Computed values

AlN (aluminum nitride), Si(Al)–Y(Al) center, charge 0, spin 1/2, about C1 symmetry, nucleus: Al with 4 N at 1.86 to 1.96 Å, 2.97 Å from the atom with the most spin
functional: PBEsol on HSE06 geometries
quadrupole coupling constant C_Q(²⁷Al): 3.76 MHz
site spin magnetisation (Voronoi-cell integration): 0.094 electrons